First-principles data

| Compound | Space group | System | Functional | Remark | Result | observed |
|---|---|---|---|---|---|---|
| cubic Ag₂O | - | (111)-oriented surface, slab thickness = 10.9 Å | HSE06+D3(BJ) | - | electron affinity 4.07 eV | - |
| beta-Si₃N₄ | - | (0001)-oriented surface, slab thickness = 4.4 Å | PBE0@PBE | - | computed band gap 3.35 eV | bulk Si3N4 (amorphous): band gap 5.0 eV (stoichiometric) |
| Bi₃SbS₂Se₄ | Cm, #8 | - | optB88-vdW | doubtful: it includes the strain energy of another functional's geometry | energy of formation -0.39 eV/atom | - |
| Si2GeSn | P-6m2 | Sb substituting for Sn, 1 in 8 | LDA | doubtful: it includes the strain energy of another functional's geometry | substitution energy 0.41 eV | - |
| MoWTe₂Se₂ | - | isolated sheet | optB88-vdW | - | density of states within about 0.4 eV of the Fermi level 0.258 states/eV per atom; energy of mixing from WMoTe4 and WMoSe4 as such sheets -47.60 meV/atom | - |
| hcp Cu | P63/mmc | (10-11) surface, 9.8 Å film | PBEsol+D3(BJ) | - | density of states within about 0.2 eV of the Fermi level 0.352 states/eV per atom | - |
| 4H-Ag | P63/mmc | - | revPBE | - | density of states within about 0.4 eV of the Fermi level 0.276 states/eV per atom | - |
| pyrite-type PdS₂ | Pa3̄, #205 | - | PET-OMAD-S (machine-learned potential) | - | energy of formation -0.31 eV/atom | PdS2 (Pbca): formation enthalpy -19.4 kcal/mol (298 K) |